Computed values

At the DFT-r2SCAN level, Sb3Al2P3As2 (R3m) shows a formation energy of -0.07 eV atom⁻¹. At the RPA@r2SCAN level, LiCaSeF (P4/nmm) (remark: doubtful: it includes the strain energy of another functional's geometry) shows a formation energy of -2.66 eV atom⁻¹. According to DFT-r2SCAN, Co4AsP3Se4 (Cm) has a formation energy of -0.44 eV atom⁻¹. At the PET-OMat-S (machine-learned potential) level, Ni6MnTiSc4 (P-3m1) shows a formation energy of -0.43 eV atom⁻¹.